Computed values

r²SCAN predicts that VB3 (R-3m) has a second-order elastic constant C11 of 589 GPa, a second-order elastic constant C12 of 90.5 GPa, a second-order elastic constant C13 of 114 GPa, a second-order elastic constant C33 of 685 GPa, a second-order elastic constant C44 of 209 GPa and a second-order elastic constant C14 of 0.4 GPa.

r2SCAN+rVV10 predicts that orthorhombic La2 N1 Sb1 (Pnma) has a second-order elastic constant C44 of 40.4 GPa, a second-order elastic constant C55 of 30.9 GPa and a second-order elastic constant C66 of 41.7 GPa.

r2SCAN+rVV10 predicts that Au2SnS3 (Cmc21) has a second-order elastic constant C44 of 25.6 GPa, a second-order elastic constant C55 of 7.6 GPa and a second-order elastic constant C66 of 7.5 GPa.

r2SCAN+rVV10 gives monoclinic Ni2 S1 Ta1 Te2 (P21/m) a second-order elastic constant C11 of 36.9 GPa, a second-order elastic constant C12 of 22.8 GPa, a second-order elastic constant C13 of 25.6 GPa, a second-order elastic constant C22 of 129 GPa, a second-order elastic constant C23 of 37.1 GPa and a second-order elastic constant C33 of 107 GPa.

r2SCAN+rVV10 gives monoclinic AgGaTe2 (silver gallium telluride) (P21/c) a second-order elastic constant C44 of 16.5 GPa, a second-order elastic constant C55 of 15.9 GPa, a second-order elastic constant C66 of 12.6 GPa, a second-order elastic constant C15 of 1.1 GPa, a second-order elastic constant C25 of 0.2 GPa and a second-order elastic constant C35 of -5.9 GPa.

r2SCAN+rVV10 gives monoclinic CsMnSe2 (cesium manganese selenide) (C2/c) a second-order elastic constant C11 of 26.6 GPa, a second-order elastic constant C12 of 11.2 GPa, a second-order elastic constant C13 of 11.8 GPa, a second-order elastic constant C22 of 22.5 GPa, a second-order elastic constant C23 of 7.1 GPa and a second-order elastic constant C33 of 38.8 GPa.

r²SCAN predicts that monoclinic LiCaAlN2 (lithium calcium aluminum nitride) (P21/c) has a second-order elastic constant C46 of 21.1 GPa.

r2SCAN+U predicts that triclinic Cr3 O8 P2 (P-1) has a second-order elastic constant C44 of 41.3 GPa, a second-order elastic constant C55 of 36.5 GPa, a second-order elastic constant C66 of 78.9 GPa, a second-order elastic constant C14 of -10.9 GPa, a second-order elastic constant C15 of 29.9 GPa and a second-order elastic constant C16 of -32.1 GPa.